{"formula": "a-InGaZnO (In:Ga:Zn = 4:1:1)", "case": "In atom (with a share of the trapped electrons; neighbours O at 2.06, 2.18 and 2.20 Å; nearest metal In at 2.79 Å; 2.01 Å from the defect) at an O vacancy (charge 0; the missing O was bonded to 4 In; nearest metals In at 2.0 Å, In at 2.1 Å, In at 2.5 Å, In at 2.7 Å and Ga at 3.4 Å)", "xc": "HSE06 on r²SCAN geometries", "remark": "such values missed their lab check, which had only other elements; a learned potential made the glass", "quadrupole coupling C_Q of ¹¹⁵In [MHz]": -355, "field-gradient asymmetry η": 0.43}
{"formula": "a 4-atom Sb cluster on bare Si(100), with buckled dimers (p(2×2))", "case": "lowest form found, unreacted with the surface", "xc": "PBEsol", "remark": "the same calculation in r2SCAN+rVV10 missed its lab check; the intact adatom is only metastable", "binding energy per atom against isolated adatoms (positive if bound) [eV]": 0.48, "energy to detach one atom as an isolated adatom [eV]": 1.24}
{"formula": "C vacancy with added H near the interface of nitrided SiO2 on the polar faces of 4H-SiC", "case": "d = 3.8 Å into 4H-SiC, interface 1, 4H-SiC (0001) (Si face)/nitrided SiO2", "xc": "HSE06", "remark": "one site in one model", "net spin moment (charge state +3) [μB]": 0.00, "length of the H atom's shortest bond, to Si (charge state +3) [Å]": 1.688, "intrinsic atomic orbital (IAO) charge of the H atom (charge state +3) [e]": -0.20}
{"formula": "WSe2", "sg": "P63/mmc, No. 194", "case": "2H phase, sheared along [1-100] on (0001), remaining stresses zero", "xc": "r²SCAN+rVV10", "volume change (at 6.1% shear strain) [%]": 0.8, "volume change (at 7% shear strain) [%]": 1.0, "volume change (at 10.5% shear strain) [%]": 1.1}
{"formula": "Nb_3 on unpassivated Ge(100) p(2×2) (buckled-dimer reconstruction)", "case": "most stable horizontal arrangement", "xc": "r²SCAN+rVV10", "remark": "may include a change of the surface itself; an atom lies within the surface; the flat form isn't level", "shortest Nb-Nb distance within the cluster [Å]": 2.59, "shortest distance to a surface Ge atom [Å]": 2.65, "net Bader charge on the cluster [e]": 2.38, "net Hirshfeld spin moment on the cluster [μB]": 0.3, "adhesion energy against the free cluster frozen in this shape (positive if bound) [eV]": 11.80}
{"formula": "C2H5* on Ru(0001) at an EtCp precoverage of 1.9 nm⁻²", "case": "supercell area of 1.59 nm²", "xc": "optB88-vdW//rev-vdW-DF2", "remark": "the same calculation in rev-vdW-DF2 missed its lab check on clean surfaces", "formation energy (against CH4(g) and H2(g)) [eV]": 1.07}
{"formula": "a-InGaZnO (In:Ga:Zn = 2:1:3)", "case": "nearest metal to an H on metal at interstitial H (charge -1)", "xc": "r²SCAN ΔSCF", "remark": "not checked against measurements; a learned potential made the glass; without the cell's charged background, about 0.2 eV higher per unit of positive charge; some sites include a lasting rearrangement of the glass; most sites probably have a lower form", "core-level In 3d binding-energy shift (relative to its element's mean in the defect-free film, mean over the 3 sites where it's bonded to 4 O and 1 H) [eV]": -0.13, "core-level In 3d binding-energy shift (relative to its element's mean in the defect-free film, mean over the 3 sites where it's bonded to 5 O and 1 H) [eV]": -0.17}
{"formula": "α-Al2O3", "sg": "R-3c, No. 167", "case": "Ru atom occupying an Al lattice site, charge 0, spin 1/2, about C3 symmetry, nucleus: Ru with 6 O at 2.00 to 2.03 Å, part of the defect and with the most spin", "xc": "DD-PBE0 on HSE06 geometries", "remark": "not checked against measurements", "quadrupole coupling eQVzz/h of ¹⁰¹Ru [MHz]": 214}
{"formula": "TiSi2", "sg": "Cmcm, No. 63", "case": "N bound to the Ti vacancy, N coordination: 3 Si + 1 Ti", "xc": "r2SCAN", "remark": "rough, from a coarse k-mesh", "relaxation volume [Å³]": 1.3}
{"formula": "a-InGaZnO (In:Ga:Zn = 2:3:1)", "case": "O atom (bonded to 3 In and 1 Ga; 3.16 Å from the defect) at an O vacancy (charge 0; the missing O was bonded to 1 In, 1 Ga and 1 Zn; nearest metals In at 1.8 Å, Ga at 2.0 Å, Zn at 2.2 Å, In at 3.3 Å and In at 3.5 Å)", "xc": "r2SCAN", "remark": "not checked against measurements; a learned potential made the glass; includes a lasting rearrangement of the glass; with the core hole its sign may differ", "initial-state O 1s binding-energy shift (relative to its element's mean in the defect-free film) [eV]": 0.75, "initial-state O 1s binding-energy shift (relative to the same atom without the defect) [eV]": -0.23}
{"formula": "GaAs", "case": "Hf atom occupying a Ga lattice site, charge 0, spin 1/2, about D2 symmetry, nucleus: As with 3 Ga at 2.45 to 2.46 Å and 1 Hf at 2.58 Å, 2.58 Å from the atom with the most spin, mean of 4 alike", "xc": "r²SCAN on HSE06 geometries", "remark": "another electronic state than HSE06's", "quadrupole coupling eQVzz/h of ⁷⁵As [MHz]": -105, "net spin on the atom (in its Voronoi cell) [electrons]": 0.022}
{"formula": "gas-phase oxygen transfer Ir(EtCp)(CO) + N2O → IrO(EtCp)(CO) + N2", "xc": "ωB97X-D3(BJ)", "transition-state entropy at 298 K and 1 bar (relative to the separated reactants, singlet path, step 1 of 2) [J/(mol K)]": -176.4, "zero-point contribution to the transition-state enthalpy (relative to the separated reactants, singlet path, step 1 of 2) [kJ/mol]": 1.4}
{"formula": "cubic diamond (C)", "case": "native C interstitial, charge +1, D2 but nearly D2d symmetry, local vibrational mode: the 2nd highest of 2", "xc": "r2SCAN", "isotope shift of the harmonic wavenumber (¹³C in place of ¹²C at the defect's C) [cm-1]": -28.4}
{"formula": "clean Ni(111)", "case": "ordered monolayer of the thiol C11H24S (R-SH → RS* + ½ H2, R = undecyl), packing density 5.5 molecules/nm², 2 per supercell", "xc": "r²SCAN+rVV10 on rev-vdW-DF2 geometries", "remark": "not checked against measurements; uncertain by about 0.2 μB", "change in the ferromagnetic slab's spin moment on coating [μB per molecule]": -0.3}
{"formula": "reaction Sc(Me-amd)Cp2* → Sc(cyclo[CCHCHCHCH])(Me-amd)(Cp)* + H* on Al/Sc-terminated Al3Sc(111) precovered with 6.9 H per nm²", "case": "2.03 nm² cell, Me-amd: N,N'-dimethylacetamidinate", "xc": "harmonic transition-state theory on rev-vdW-DF2", "remark": "this method missed its lab check on clean surfaces' barriers; the surface itself rearranges; the search may have missed a lower arrangement of the layer; may be too fast, as any rise to the separated fragments isn't counted", "log10 of the forward rate constant in s⁻¹ (200 °C)": 0.5, "log10 of the forward rate constant in s⁻¹ (300 °C)": 2.6, "log10 of the forward rate constant in s⁻¹ (400 °C)": 4.0, "log10 of the reaction probability per collision from the gas (300 °C, if the layer doesn't block it)": -8.5}
{"formula": "gaseous IrCl2(NH2)", "case": "name: amidodichloroiridium", "xc": "G0W0@ωB97X-D3(BJ)//ωB97X-D3(BJ)", "remark": "not checked against measurements", "binding energy of occupied level 13 (counted from the highest, with levels of like energy grouped) [eV]": 28.1}
{"formula": "F-43m InP host with manganese incorporated at 3.12% of the indium lattice positions (6.1×10²⁰ cm⁻³)", "case": "q = 0 dopants in a periodic supercell, undoped-host r2SCAN+rVV10 lattice parameters, -43m site symmetry, scalar-relativistic", "xc": "r2SCAN", "remark": "the same calculation in HSE06 missed its lab check", "calculated change in the band gap on doping (between the host-like band edges) [eV]": -0.014}
{"formula": "gaseous ZnMe2(OMe2)", "case": "name: (dimethyl ether)dimethylzinc", "xc": "G0W0@ωB97X-D3(BJ)//ωB97X-D3(BJ)", "remark": "not checked against measurements", "binding energy of occupied level 8 (counted from the highest, with levels of like energy grouped) [eV]": 14.7, "binding energy of occupied level 9 (counted from the highest, with levels of like energy grouped) [eV]": 15.7, "binding energy of occupied level 10 (counted from the highest, with levels of like energy grouped) [eV]": 16.9, "binding energy of occupied level 11 (counted from the highest, with levels of like energy grouped) [eV]": 16.9, "binding energy of occupied level 12 (counted from the highest, with levels of like energy grouped) [eV]": 17.1, "binding energy of occupied level 13 (counted from the highest, with levels of like energy grouped) [eV]": 21.0}
{"formula": "initially bare Ir(111), after adsorbing 5.2 O per nm²", "case": "reaction H2O(g) → O(surface) + H2(g), 0.76 nm² cell", "xc": "rev-vdW-DF2//r²SCAN+rVV10", "remark": "r2SCAN+rVV10 missed its lab check", "mean reaction energy (from zero up to this coverage) [eV]": 0.61}
{"formula": "monoclinic (P21/c) ZrO2 with Ba on 6.25% of the cation sites and Nb on 12.5% of the cation sites", "case": "stress-free, one quasi-random Zr26Nb4Ba2O64 cell", "xc": "LDA", "remark": "not checked against measurements", "energy relative to the polar Pca21 phase [meV per formula unit]": -43.5}
{"formula": "RuO2", "sg": "P42/mnm, No. 136", "case": "He in an interstitial position, He(g) → He at the minimum-energy site, neighbors: 6 O, 2 Ru", "xc": "RPBE on rescaled r²SCAN geometries", "remark": "not checked against measurements; run without spin, though r2SCAN would give the crystal moments", "solution energy (without zero-point energy) [eV]": 2.32, "solution energy (with zero-point energy from r2SCAN) [eV]": 2.43}
{"formula": "sinoite (Si2N2O)", "case": "defect pair of an Al atom occupying a Si lattice site and an Al atom occupying a Si lattice site, charge 0, spin 1, about C1 symmetry, nucleus: Si with 1 O at 1.61 Å and 3 N at 1.70 to 1.76 Å, 4.35 Å from the atom with the most spin", "xc": "HSE06", "remark": "the isotropic part lacks core polarization", "isotropic ²⁹Si hyperfine coupling a [MHz]": 12.4, "axial ²⁹Si hyperfine coupling b (A∥ = a + 2b) [MHz]": -0.13}
{"formula": "tetragonal (P42/nmc) Hf0.5Zr0.5O2 with uncompensated vacancies on 3.12% of the O sites", "case": "clamped to the polar phase's (001) plane at -2% biaxial strain, in its own lowest orientation, one quasi-random Hf16Zr16O62 cell", "xc": "LDA", "remark": "the same calculation in r2SCAN+rVV10 missed its lab check", "mean static permittivity (at fixed strain)": 46.5, "static permittivity normal to the film (at fixed strain, with its fourfold axis along the film's normal)": 19.3, "lowest principal static permittivity (at fixed strain)": 19.3, "middle principal static permittivity (at fixed strain)": 53.8, "highest principal static permittivity (at fixed strain)": 66.5}
{"formula": "a-InGaZnO (In:Ga:Zn = 1:2:1)", "case": "O atom (neighbours Ga at 1.81 Å (which has 4 O), Zn at 1.87 Å (3 O), In at 2.08 Å (5 O); 2.71 Å from the defect) at an O vacancy (charge 0; the missing O was bonded to 1 In, 1 Ga and 1 Zn; nearest metals Ga at 1.7 Å, In at 1.8 Å, Zn at 1.9 Å, Ga at 3.7 Å and In at 4.0 Å), spectral broadening 1 eV, measured ZnO peak used as the energy calibration standard", "xc": "r²SCAN with half a core hole", "remark": "not checked against measurements; a learned potential made the glass", "peak cross-section of the O K-edge absorption (1st of 4 peaks) [Mb]": 0.78, "peak cross-section of the O K-edge absorption (2nd of 4 peaks) [Mb]": 0.83, "peak cross-section of the O K-edge absorption (3rd of 4 peaks) [Mb]": 0.97, "peak cross-section of the O K-edge absorption (4th of 4 peaks) [Mb]": 0.56}